| Formula | Space group | System | Theory | Calculated band gap [eV] |
|---|---|---|---|---|
| KAs<sub>2</sub>(110) surface | C2/m, no. 12 | d<sub>slab</sub> = 13.7 Å | HISS | 1.14 |